Computed values

compound & case & theory & remark & result \\
\hline
bare HfO$_{2}$($\bar{1}$11) (monoclinic) & reaction SiMe3(NHSiMe3) → SiMe3* + NHSiMe3* (dissociative adsorption), in-plane supercell area of 1.31 nm² & r²SCAN+rVV10 & this method missed its lab check on barriers & activation barrier (from the adsorbed state) 0.45 eV; transition-state energy (relative to the separated reactants) -1.10 eV; reverse barrier 1.19 eV; overall barrier (largest rise from any state to a later one) 0.45 eV \\
Q³ α-cristobalite SiO$_{2}$(101) surface (4.9 SiOH nm⁻²) & band of the Si-O stretch of OH bonded to Hf and Si (one mode per cell) at the reacting site before the step O-HfI3* + H → O-HfI2* + HI (earlier: HfI4 binds at O-H and loses I as HI), in-plane cell area of 1.6 nm² & GGA-PBEsol & not checked against measurements; less sure, as it couples to atoms that were held; rough, from few k-points & infrared intensity (per cell, summed over both in-plane directions) 400 km/mol \\